Simulation summary

According to PBEsol on HSE06 geometries, an oxygen vacancy (V_O) in monoclinic HfO2 (charge -1, spin 1/2, on the O site with 4 Hf at a mean 2.20 Å, about C1 symmetry, nucleus: Hf with 7 O at 2.04 to 2.26 Å, 5.75 Å from the atom with the most spin) (remark: hardly checked against measurements for such a metal; the orbital term is left out, and may be large; the isotropic part lacks core polarization) has an isotropic hyperfine coupling constant of ¹⁷⁷Hf of 21.5 MHz and a ¹⁷⁷Hf anisotropic hyperfine parameter b (A∥ = a + 2b) of -0.65 MHz.